[PET-OMat-S (machine-learned potential)] Heusler AlCo2Ti, iron-for-cobalt substitution (Fe_{Co}), sublattice concentration 1/16: ΔE_sub = 0.19 eV
[DFT-r2SCAN] Ni5AuTe8 in I-4m2, tetragonal, cobalt-for-nickel substitution (Co_{Ni}) (4-fold site), sublattice concentration 1/10: ΔE_sub = 0.66 eV
[SCAN+rVV10] InNi2CoSb in P-6m2, hexagonal, (11-20) surface plane, film thickness 6.2 Å: E_vac − EF = 4.59 eV
[r2SCAN+D3(BJ)] Ta2Se in P4/nmm, tetragonal, germanium-for-tantalum substitution (Ge_{Ta}) (13-fold site), 12.5% Ge-doped: average DOS within approximately ±0.4 eV of the Fermi level = 0.488 states/eV per atom